Simulation summary

formula & symmetry & case & functional & result \\
\hline
ZrGa2-type TiAl2 & - & biaxially strained by -2% in the (100) plane & EAM (force field) & energy relative to the unstrained cell 8.060 meV/atom; mean in-plane stress, positive in tension -4.051 GPa \\
Al7As3Sb4 & R3m & - & DFT-r2SCAN & lowest optical phonon at the zone centre (negative if imaginary) 33.99 cm⁻¹; mean lattice thermal conductivity at 300 K 32.13 W/(m K); lattice thermal conductivity across the c axis at 300 K 37.21 W/(m K); lattice thermal conductivity along the c axis at 300 K 21.96 W/(m K); mean lattice thermal conductivity at 300 K with a single isotope of each element 32.66 W/(m K) \\
rhombohedral ScSb3Se6 & R3m, #160 & - & DFT (LDA) & mean electron effective mass 0.21 electron masses \\
orthorhombic Ti3Mo2WGe2Si & Amm2, #38 & - & DFT-PBEsol & formation energy -0.53 eV per atom \\
TaIrCu2 & I4/mmm & - & PET-MAD-S 1.6 (machine-learned potential) & elastic constant C44 107.0 GPa; Poisson's ratio (Hill average) 0.339; longitudinal speed of sound in a polycrystal 4.525 km/s; transverse speed of sound in a polycrystal 2.235 km/s; elastic Debye temperature 310.8 K \\
trigonal Al3BAs3Sb & P3m1, #156 & - & MACE-MPA-0 (machine-learned potential) & volume 22.5 Å³ per atom \\
orthorhombic YInO3 & - & (001) biaxial strain, ε∥ = +3%, ε⊥ = 0 & CHGNet 0.3.0+D3(BJ) (machine-learned potential) & energy relative to the unstrained cell 20.91 meV/atom; mean in-plane stress, positive in tension 7.931 GPa \\
Li2ZnSiS4 & I-4 & - & PET-OMAD-S (machine-learned potential) & volume 19.0 Å³ per atom \\
cubic Rb2LiSb & F-43m, #216 & - & optB88-vdW & volume 33.7 Å³ per atom \\
triclinic In2GaAlSb3As & P1, #1 & biaxially strained by +2% in the (001) plane & DFT-r2SCAN & volume 30.8 Å³ per atom \\
monoclinic Zr3S4Se2 & C2/m, #12 & - & r2SCAN+D3(BJ) & density 4.335 g/cm³; mean distance to the nearest neighbour 2.577 Å; lattice constant a 13.68 Å; lattice constant b 3.708 Å; lattice constant c 8.742 Å; β of the conventional cell 104.7 ° \\
KMgZnBO3Cl2 & R3 & - & DFT-PBEsol & volume 20.9 Å³ per atom \\
orthorhombic Ag4Cd2InGa & Cmmm, #65 & - & DFT-PBEsol & bulk modulus 88 GPa \\
cubic BaMoO3 & - & uniaxially strained by -1% along [001] & LAK & density of states within about 0.2 eV of the Fermi level 0.419 states/eV per atom; energy relative to the unstrained cell -0.268 meV/atom; uniaxial stress, positive in tension -1.378 GPa \\
monoclinic Ag2Al2Se3S & C2, #5 & - & PET-OMAD-S (machine-learned potential) & bulk modulus 44 GPa \\
rhombohedral FrICl2 & R-3m, #166 & - & DD-RSH-CAM & calculated band gap 4.81 eV \\